Calculated properties

We ran PBEsol+D3(BJ) on AuSn (Pm-3m) and found that its electronic DOS in a window of about ±0.2 eV centered on the Fermi energy is 0.415 states/eV per atom and its average vF is 12.97 10⁵ m/s.
We ran r2SCAN meta-GGA on AuNi2La2 (Cmmm) and found that its electronic DOS in a window of about ±0.2 eV centered on the Fermi energy is 0.768 states/eV per atom.